Computed values

CaCoSb2 (P4/nmm) by PBEsol+SOC -> density of states within about 0.2 eV of the Fermi energy 0.534 states/eV per atom, max. atomic spin moment m_s 0.588 Bohr magnetons, largest magnitude of the atomic orbital moment μ_L 0.044 Bohr magnetons
GaAlS3 (Cmc2_1), -1.5% isotropic strain within the (010) plane by HSE06+D3 -> calculated smallest direct gap 3.883 eV, strain energy per atom 5.549 meV/atom, ⟨σ_∥⟩ (tension positive) -2.974 GPa
InSnS3 (C2/m) by r2SCAN+D3(BJ) -> mass density 4.446 g cm⁻³, nearest-neighbor distance averaged over all atoms 2.460 angstrom, lattice parameter along the a axis 12.64 angstrom, lattice parameter b 3.820 angstrom, unit-cell edge length c 10.20 angstrom, lattice parameter β (conventional cell) 91.81 degrees
In3P2Sb (I4/mmm), at 1 GPa by MACE-MPA-0 (machine-learned potential) -> mean atomic volume 23.4 Å³/atom
Th3P4-type La3S4 by DFT-LDA -> density of states within about 0.4 eV of the Fermi energy 0.645 states/eV per atom
C8H12P4 (P-1) by B1WC -> calculated smallest direct gap 3.111 eV
VFe2C (Pna2_1), uniaxial [100] strain of -2.25% by DFT (PBEsol) -> mean atomic volume 9.2 Å³/atom
cubic BaTiO3 (Pm-3m), -2.4% biaxial strain in the (001) plane, other dimensions held by PET-MAD-S 1.6 (machine-learned potential) -> strain energy per atom 19.98 meV/atom, ⟨σ_∥⟩ (tension positive) -11.15 GPa